Q: What does DFT-PBE give for the (112̄0) InGaSe₃ surface (R3c) (13.6 Å slab)?
A: The ionisation energy is 5.84 eV.

Q: What does DFT-PBEsol give for the (101̄1) As₃P surface (R3̄m) (5.4 Å slab)?
A: The ionisation energy is 4.04 eV.

Q: What does PBE+D4 give for the (110) surface of BaSrF2Cl2 (Imma) (6.5 Å film)?
A: The ionisation energy is 6.53 eV.

Task: estimate the DFT-HSE06 result for the (110) B1 CdS surface (9.5 Å slab).
Answer: ionisation energy 5.36 eV
Measurements on CdS (phase not stated) find an ionisation energy of 6.7 eV (single crystal, (110) face, 1x1 surface).

Q: What does DFT-HSE06 give for the (110) cubic HgTe surface (F4̄3m) (13.8 Å slab)?
A: The ionisation energy is 5.30 eV.
Measurements on HgTe (F-43m) find an ionisation energy of 5.5 eV (photoelectric threshold).

Q: What does DFT-r2SCAN give for a 2D form of MoSTe (R3m) (2-layer slab) (remark: doubtful)?
A: The ionisation energy is 3.37 eV.

Task: estimate the vdW-DF result for the (100) surface of Al5N3As2 (I-4m2) (3.5 Å film).
Answer: ionisation energy 3.75 eV

Q: What does DFT-PBE give for the (010) Be₃Zn₃S₄Se₂ surface (Cm) (16.8 Å slab)?
A: The ionisation energy is 6.06 eV.

Task: estimate the RPBE result for the (110) rock-salt CsF surface (Fm3̄m) (8.5 Å slab).
Answer: ionisation energy 5.02 eV

Task: estimate the DFT-HSE06 result for the (112̄0) Cs₂TiCl₃Br₃ surface (R3m) (7.4 Å slab).
Answer: ionisation energy 7.29 eV

Task: estimate the HSE06@PBE result for a 2D form of SnSSe (P6₃mc) (2-layer slab) (remark: doubtful).
Answer: ionisation energy 6.81 eV

Q: What does PBE+D3(BJ) give for a 2D form of InGaS₂ (R3m) (4-layer slab) (remark: doubtful)?
A: The ionisation energy is 6.24 eV.

Q: What does DFT-HSE06 give for the (010) ZnTiO₃ surface (Pna2₁) (5.1 Å slab)?
A: The ionisation energy is 7.53 eV.

Task: estimate the HSE06@PBE result for the (010) orthorhombic Ag₂SO₄ surface (Fddd) (8.5 Å slab).
Answer: ionisation energy 7.56 eV

Q: What does HSE06@PBE give for the (112̄0) PbSnSSe surface (R3m) (8.4 Å slab)?
A: The ionisation energy is 4.74 eV.

Task: estimate the r²SCAN+D4 result for the (110) surface of zinc-blende CdSe (F-43m) (11.0 Å film).
Answer: ionisation energy 5.98 eV
Experimentally, CdSe (wurtzite, P63mc) has an ionisation energy of 6.62 eV ((110) face, photothreshold).